| formula | symmetry | method | result |
|---|---|---|---|
| TiNb2MoN4 | R-3m | PBE | magnetic moment 0.00 μB/atom |
| Li3MgZn4 | I-42d | r2SCAN | volume 14.7 Å³/atom |
| ReCoOsIr5 | P4/nmm | r2SCAN | volume 13.9 Å³/atom |
| lithium chloride monoammoniate (Li(NH3)Cl) | P21 | DD-r2SCANH | excess of the least direct gap over the band gap by DD-r2SCANH 0.00 eV |
| calcium nitride bromide (Ca2NBr) | R-3m | HSE06 | computed least direct gap 3.55 eV |
| Na3PO4 | I-42m | r2SCAN | computed band gap 4.54 eV |
| Ba2RhNbO6 | P-6m2 | r2SCAN | mass that the first step takes up as CO2 11.7 % |
| LiBe3AlO5 | P63mc | r2SCAN | formation energy -2.94 eV/atom |